Computed values

Q: What does vdW-DF3-opt2 give for K2AgSbO4 (I-4) (+2% (001) biaxial strain)?
A: The volume is 18.5 Å³ per atom.

Q: What does MS-PBEl give for CaSnWO6 (P312)?
A: The volume is 13.9 Å³ per atom.

Q: What does optPBE-vdW give for VZnAl2 (I-4m2)?
A: The volume is 14.7 Å³ per atom.

Task: estimate the r²SCAN+rVV10 result for Nb3V3AlSn (R3).
Answer: volume 16.3 Å³ per atom

Q: What does rev-vdW-DF2 give for ordered SrScIn0.5Ga0.5 (Imma)?
A: The volume is 30.3 Å³ per atom.

Task: estimate the r2SCAN result for Al5Si (P-62m).
Answer: volume 15.6 Å³ per atom

Task: estimate the LDA result for Sc2Pb (P6_3/mmc).
Answer: volume 22.0 Å³ per atom

Q: What does MACE-MPA-0 (machine-learned potential) give for Sc2AuZn (P4/mmm)?
A: The volume is 19.3 Å³ per atom.